Computed values

Within r2SCAN+rVV10, a P-3m1 hexagonal La$_2$O$_3$ (10-10) film, free-standing, 4 cation layers (Miller indices referred to a 3.9 × 3.9 × 6.1 Å cell, 2×1 surface cell, 2 H$_2$O adsorbed per 48 Å² cell on each surface) (remark: not checked against measurements) is found to have a surface stress along the cell's 7.86 Å edge (positive if tensile) of 1.81 N/m, a surface stress perpendicular to the cell's 7.86 Å edge (positive if tensile) of -0.25 N/m and a magnitude of the shear surface stress along the cell's 7.86 Å edge of 0.06 N/m.
Random substitution of lanthanum by silicon in LaSi$_2$ (lanthanum disilicide) (space group I4$_1$/amd) (19% of La sites, equivalent to 6.2 per 100 total lattice sites, no thermal vibrations, isotropic average) was studied in LDA + Kubo-Greenwood on PBEsol geometries (remark: many defects may have changed form on relaxing; not fully relaxed), where its residual resistivity equals 63.4 μΩ cm and its residual resistivity per defect concentration equals 10 μΩ cm per % of sites.
Within rev-vdW-DF2, CH$_3$CH$_2$I* dissociation to CH$_3$CHI* and H* on the Ir(111) surface with 1.9 preadsorbed EtCp ligands per nm² (periodic surface cell of 1.61 square nanometres) (remark: this method missed its lab check on clean surfaces' barriers; a reactant or product has no intact minimum) is found to have an activation barrier from the adsorbed reactant of 1.03 eV.
Within PBEsol ΔSCF on r2SCAN+rVV10 geometries, a surface Al atom (bonded to 4 O; 2.4 Å below the adsorbate-free surface's top heavy atom) beside intact adsorbed ZnEt2 on bare a-Al$_2$O$_3$ surface (areal coverage of 0.90 per square nanometer) (remark: its lab check passed, but had no case like this; one small patch, and a learned potential made the glass; at best metastable, as a reacted form is lower; a bond of the surface opens) is found to have a core-level Al 2p3/2 binding-energy shift (relative to the substrate's own line) of 0.13 eV.
Within LAK on r2SCAN geometries, an O atom (bonded to 1 In and 2 Ga; to 2 In and 2 Ga without the defect; 3.26 Å from the defect) at interstitial H (charge -1; as a hydroxyl; nearest metals Ga at 2.5 Å, In at 2.6 Å, Ga at 2.8 Å, In at 2.9 Å and Ga at 2.9 Å) in amorphous In-Ga-O with In:Ga = 1:2 (remark: such values missed their lab check; a learned potential made the glass; metals trap two of the electrons, and in HSE06 such forms are almost never as stable as charge +1; includes a lasting rearrangement of the glass) is found to have a quadrupole coupling C_Q of ¹⁷O of 3.91 MHz.
SiHI$_2$ on Si-terminated NbSi$_2$(10-12) with 5.2 I atoms per nm² preadsorbed (periodic surface cell of 1.53 square nanometres) was studied in rev-vdW-DF2 (remark: the surface itself rearranges), where its shortest bond from adsorbate Si to surface Si equals 2.40 Å, its longest I-Si bond length within the adsorbate equals 2.49 Å and its Si-H bond length within the adsorbate equals 1.49 Å.
An F atom (in C4F5; bonded to C; F-C 1.37 Å) of reacted hexafluorobutadiene (split into C4F5 (on Mg and O) and F (on Mg)) on bare MgO(100) (coverage 0.71 per nm²) was studied in r2SCAN ΔSCF on r2SCAN+rVV10 geometries (remark: not checked against measurements; other products may be lower), where its core-level F 1s binding-energy shift (relative to F bonded to C in gaseous C4F6, F-C 1.31 Å) equals -3.51 eV, its initial-state part of the F 1s shift (relative to F bonded to C in gaseous C4F6, F-C 1.31 Å) equals -2.34 eV and its final-state (screening) part of the F 1s shift (relative to F bonded to C in gaseous C4F6, F-C 1.31 Å) equals -1.17 eV.
Within ωB97M-V/C-PCM//B3LYP-D4, Si-N bond breaking by aqueous N(CH$_3$)$_4$⁺/OH⁻ etchant in the Si nitride model cluster Si(NH$_2$)$_2$F-N(SiH$_3$)$_2$ (associative route in 1 M pre-associated etchant with 3 extra explicit solvent waters) (remark: this method missed its lab check; ωB97M-V's Si-N barriers are far below those from measured etch rates) is found to have a Gibbs energy barrier at 25 °C (largest rise from the reactants or any minimum reached first) of 57.9 kJ/mol and a log10 of the Eyring rate per bond in s⁻¹ (25 °C, 1 mol/L of preassociated etchant) of 2.6.
A Ga atom (bonded to 4 O; 3.44 Å from the defect) at interstitial H (charge -1; as H on metal; nearest metals Ga at 1.5 Å, Zn at 2.1 Å, Ga at 2.7 Å, Zn at 2.9 Å and Ga at 3.1 Å) in amorphous Ga-Zn-O with Ga:Zn = 1:1 was studied in r2SCAN meta-GGA (remark: such values missed their lab check; a learned potential made the glass; usually not the lowest form at this charge), where its quadrupole coupling C_Q of ⁷¹Ga equals 13.4 MHz and its field-gradient asymmetry η equals 0.19.
Within binary-encounter-Bethe (BEB) theory on G0W0 levels//ωB97X-D3(BJ), gaseous W(OH)2 (name: dihydroxotungsten) (remark: not checked against measurements; a ground state's spin is unsure) is found to have an electron-impact ionization rate coefficient (Maxwellian electrons, kT = 2 eV) of 1.4e-15 m³/s, an electron-impact ionization rate coefficient (Maxwellian electrons, kT = 3 eV) of 6.7e-15 m³/s, an electron-impact ionization rate coefficient (Maxwellian electrons, kT = 5 eV) of 2.7e-14 m³/s and an electron-impact ionization rate coefficient (Maxwellian electrons, kT = 10 eV) of 1e-13 m³/s.
Within HSE06 ΔSCF on r2SCAN geometries, a rhodium substitutional (RhC) in diamond (carbon) (charge +1, atom: C with 3 C at 1.50 to 1.51 Å and 1 Rh at 1.82 Å, 1.8 Å from the defect) (remark: such values missed their lab check; one k-point can split like atoms by about 0.3 eV) is found to have a core-level C 1s binding-energy shift (relative to the perfect crystal) of 0.32 eV.
Within r2SCAN+rVV10, a 5-atom Cu cluster on bare distorted cubic TaN(100) (lowest-energy isomer identified, without surface reaction) (remark: this method missed its lab check; the slab's magnetism may be an artefact; a soft, vacancy-free slab, unlike the real crystal; the flat form isn't level) is found to have a binding energy per atom against isolated adatoms (positive if bound) of 0.70 eV.